Computed values

DFT-HSE06 gives an unsaturated Si bond (backing atoms Ge, Ge, O) in the vicinity of the boundary between HfO2/SiO2 and Si0.75Ge0.25(001) constrained to the Si in-plane lattice parameter (0.4 Å into the Si0.75Ge0.25 from interface 4, the lower (001) face of Si0.75Ge0.25 against SiO2, total charge 0, reaction: Si• + HF → Si-F + H) (remark: one path at one site in one model; the released atom ends up bonded, not free; an end point may not be fully relaxed; more than one step, with one saddle converged; not checked against measurements) a transition-state energy, ETS, with the bare neutral dangling bond and HF in the gas phase as the energy zero of 0.89 eV.